Calculated properties

clean NiSi(010) surface (indexed in Pnma with b as the shortest axis), surface Si atom (bonded to 4 Ni and Si, and to Zn of the adsorbate; 0.1 Å above the adsorbate-free surface's top heavy atom; one of 2 alike) beside intact adsorbed ZnMe2, adsorption density 0.89 nm⁻² | r²SCAN on r²SCAN+rVV10 geometries (remark: the thin slab distorts; the surface is metastable, as it has a lower form; at best metastable, as a reacted form is lower) | Si Bader charge (ground state): 0.24 e | Si Bader charge (core-hole state, incl. hole charge): -0.52 e | highest minus lowest initial-state Si 2p3/2 core-level shift (CLS) among like atoms: 0.18 eV
Br in place of one Rh atom 4.0 Å below the Rh(110) surface | BEEF-vdW on rescaled rev-vdW-DF2 geometries (remark: the same calculation in rev-vdW-DF2 missed its lab check on pure metals) | substitution energy of Br for Rh (Br referenced to gas-phase HBr minus ½ H₂, Rh to solid Rh): 3.03 eV | segregation energy E_seg with respect to the same type of site at a depth of 5.2 Å (negative if this site is favoured): -0.05 eV
low-density a-InGaZnO₄ model with ρ = 5.53 g·cm⁻³, Ga atom (bonded to 4 O; 3.99 Å from the defect) at an O vacancy holding two H (charge +2; as one H on metal and a hydroxyl; the missing O was bonded to 2 In, 1 Ga and 1 Zn; nearest metals Ga at 1.7 Å, Zn at 2.0 Å, In at 2.6 Å, In at 2.9 Å and Ga at 3.1 Å) | r²SCAN (remark: such values missed their lab check; a learned potential made the glass) | ⁷¹Ga quadrupole coupling C_Q (eQV_zz/h): -18.0 MHz | EFG asymmetry parameter η: 0.80
SiO₂, primary knock-on silicon atom, α-quartz phase, primary knock-on atom with 4 bonds to O, 180 atoms, T = 0 K, initial velocity along [0.5 0.5 -1 -0.51] at 36° to one of its bond vectors, aimed 0.7 Å off the O atom 3.4 Å ahead | r²SCAN molecular dynamics | peak kinetic energy of the most energetic secondary recoil for a primary recoil of 39.1 eV: 9.1 eV | peak kinetic energy of the most energetic secondary recoil for a primary recoil of 42.8 eV: 9.7 eV
0.5 ML O(3-fold hollow)/Mo(110)-(2×1), surface Mo atom (bonded to O and 10 Mo, and to N of the adsorbate; 1.1 Å below the adsorbate-free surface's top heavy atom; one of 2 alike) beside reacted HfCp(NMe2)3 (split into C9H17HfN2 (on Mo and O) and C2H6N (on Mo)), adsorption density 0.89 nm⁻² | r²SCAN ΔSCF on r²SCAN+rVV10 geometries (remark: its lab check passed, but had no case like this; other products may be lower) | Mo 3d5/2 core-level binding energy relative to EF (calibrated against one experimental peak): 228.19 eV | Mo 3d5/2 CLS relative to the substrate component: 0.30 eV | ΔBE_initial(Mo 3d5/2) vs. substrate peak: 0.38 eV | Mo 3d5/2 final-state shift vs. the substrate line: -0.08 eV
amorphous In-Ga-Zn oxide (In:Ga:Zn = 3:1:1), In atom (bonded to 6 O; to 5 O without the defect; 3.04 Å from the defect) at interstitial H (charge -1; as H on metal; nearest metals In at 1.8 Å, Ga at 1.9 Å, In at 2.8 Å, In at 3.0 Å and In at 3.2 Å) | HSE06 on r²SCAN geometries (remark: such values missed their lab check, which had only other elements; a learned potential made the glass; usually not the lowest form at this charge) | C_Q (e²qQ/h) of ¹¹⁵In: 230 MHz
single Re atom on freestanding monolayer h-BN with one N vacancy | RPBE on r²SCAN+rVV10 geometries (remark: the same calculation in r2SCAN+rVV10 missed its lab check; a second code binds it more weakly) | maximum binding energy over all sites, relative to the free atom (positive = bound): 4.75 eV | saddle-point energy for passing through, measured from the free-atom limit: -0.96 eV
pristine W(110), surface W atom (bonded to 10 W, and to F and Mo of the adsorbate; level with the adsorbate-free surface's top heavy atom; one of 2 alike) beside the adsorbed product of the step MoF6 → MoF5* + F*, adsorption density 0.88 nm⁻² | r²SCAN+rVV10 (remark: the product may have lower forms) | d_min(W–W): 2.69 angstrom | longest W–W bond: 3.38 angstrom | W–F bond length to the adsorbate: 2.12 angstrom | W–Mo bond length to the adsorbate: 2.66 angstrom
elementary step CN* -> C* + N* on the Cu(111) surface | r²SCAN+rVV10//rev-vdW-DF2 (remark: the same calculation in rev-vdW-DF2 missed its lab check; the surface itself rearranges) | transition-state energy relative to the adsorbed reactant: 3.77 eV
β-Si₃N₄(0001) terminated with 6.0 NH₂/nm² and 6.0 NH/nm², etch step (*N)2(*NH)Si(NH2) + HF(g) → (*N)2(*NH)SiF + NH3(g) (HF replacing NH2, with a neighbouring group of the surface as the proton's relay), 1.50 nm² supercell | rev-vdW-DF2//r²SCAN+rVV10 (remark: r2SCAN+rVV10 missed its lab check on barriers; a higher saddle may lie on the way; the saddle covers only a later part of the step; the saddle covers only part of the step) | reverse barrier from the adsorbed products: 2.12 eV
indium gallium oxide (amorphous, 3 In per 1 Ga), O atom (bonded to 3 In; 3.89 Å from the defect) at interstitial H (charge -1; as a hydroxyl; nearest metals In at 2.5 Å, In at 2.7 Å, In at 2.7 Å, In at 2.7 Å and In at 2.8 Å) | LAK on r²SCAN geometries (remark: such values missed their lab check; a learned potential made the glass; it may ionize in a larger cell; metals trap two of the electrons, and in HSE06 such forms are almost never as stable as charge +1) | C_Q(¹⁷O): 3.36 MHz
the reaction BBB* → B2* + B* on Al-terminated Al3Ta(110) | rev-vdW-DF2 (remark: not checked against measurements) | reaction energy E_rxn, non-interacting separate adsorbates: 0.98 eV
cubic BP, C-on-B substitution, neutral charge state with 1 unpaired electron | r²SCAN (remark: sensitive to a small gap between the defect's levels) | harmonic carbon–phosphorus stretch constant for the 4 closest phosphorus atoms: 5.3 eV/Å²
gas-phase reaction PH2(iPr) → PH2 + iPr | a collision-limit estimate on CCSD(T)//PBE0-D3(BJ) (remark: not checked against measurements) | log₁₀ of the upper-bound high-pressure-limit rate coefficient in s⁻¹ at 200 °C: -11.9 | log₁₀ of the upper-bound high-pressure-limit rate coefficient in s⁻¹ at 300 °C: -6.5 | log₁₀ of the upper-bound high-pressure-limit rate coefficient in s⁻¹ at 400 °C: -2.8
the gas-phase dissociation AsCl2(NHMe)⁺ → AsCl(NHMe)⁺ + Cl | ωB97M-V//ωB97X-D3(BJ) (remark: not checked against measurements; the ion is at best metastable) | dissociation energy at 0 K: 1.43 eV
Sb_Si at a Si dangling-bond site backed by three C atoms near the SiO₂/4H-SiC{0001} interface, Si-face (0001) 4H-SiC under study at interface 1 with SiO₂, defect depth 0.8 Å in the 4H-SiC | HSE (remark: one site in one model) | total spin moment in charge state 0: 0.00 μ_B | nearest-neighbour distance of the Sb atom (Sb–C), q = 0: 2.143 angstrom | Q(Sb) from IAO analysis, charge state 0: 0.84 e
NiAl (Pm-3m, #221), under equibiaxial tensile strain in the (100) plane, relaxed along the normal | GGA-PBEsol (remark: past the first instability in r2SCAN) | true stress averaged over the two in-plane directions at ε_biax = 8%: 14.9 GPa | true stress averaged over the two in-plane directions at ε_biax = 10%: 18.3 GPa | true stress averaged over the two in-plane directions at ε_biax = 12%: 21.4 GPa | true stress averaged over the two in-plane directions at ε_biax = 14%: 24.0 GPa | true stress averaged over the two in-plane directions at ε_biax = 16%: 26.1 GPa | true stress averaged over the two in-plane directions at ε_biax = 18%: 27.7 GPa
two-atom system of uncharged Si and Ag in free space, for the lowest-energy unrestricted determinant found | scalar-relativistic MP2 (remark: unlike r2SCAN's) | 2M_S at R = 1.4 Å: 1 | 2M_S at R = 1.5 Å: 1
amorphous-phase Ga₂O₃, Ga atom (bonded to 5 O; 3.92 Å from the defect) at interstitial H (charge -1; as a hydroxyl; nearest metals Ga at 2.4 Å, Ga at 2.5 Å, Ga at 2.5 Å, Ga at 2.6 Å and Ga at 2.9 Å) | r²SCAN (remark: such values missed their lab check; a learned potential made the glass; metals trap two of the electrons, and in HSE06 such forms are almost never as stable as charge +1; the sign means little, as η is near 1) | ⁷¹Ga quadrupole coupling C_Q (eQV_zz/h): 14.2 MHz | EFG asymmetry parameter η: 0.99
4H-SiC, Se-on-C substitution, 4H polytype, C(h) site, q = 0 | r²SCAN | off-centre shift of selenium relative to the lattice site: 0.12 angstrom
1T-PtS₂ monolayer, free-standing, with adjacent upper-face and lower-face S vacancies at minimum separation and one Bi atom, activated state for permeation through the membrane | r²SCAN+rVV10 | d⊥ from the sheet mid-plane: 0.23 angstrom | electrons lost by Bi according to Bader charge analysis: 0.99 e | Hirshfeld-partitioned spin magnetization on Bi: 0.03 μ_B | spin moment of the whole cell (N↑ − N↓): 1 μ_B | nearest-neighbour Bi–Pt distance: 2.55 angstrom | nearest-neighbour Bi–S distance: 2.58 angstrom
Al substituting for Co at the coincidence interface of Si-terminated CoSi2(111) with N-terminated WC-type TaN(0001), one impurity atom per 0.86 nm², near-coincidence match of 7:12 surface cells, in-plane rotation 10.9°, misfit accommodated by straining TaN -2.2% and -2.2% | RPBE (remark: not checked against measurements; an idealized interface, with no sites tried inside the TaN; a lower structure may exist; the clean interface may be only metastable) | segregation energy at the most stable site, relative to a substitutional site in bulk CoSi₂ (negative = favorable segregation): -2.13 eV
Si, pair made of As at a substitutional site and C at an interstitial site, net charge 0, electron spin 1/2, roughly Cs local symmetry | HSE (remark: sensitive to the k-mesh) | N↑ − N↓ summed over all As atoms: -0.01 electrons | N↑ − N↓ summed over all C atoms: 0.63 electrons | N↑ − N↓ summed over all Si atoms: 0.38 electrons
gaseous TiCl2Br⁺, singlet, cation of: bromodichlorotitanium | ωB97X-D3(BJ) | center-to-ligand Ti-Cl separation: 2.097 angstrom | d(Ti–Br): 2.235 angstrom | angle Br-Ti-Cl: 112 ° | ∠Cl–Ti–Cl: 113 °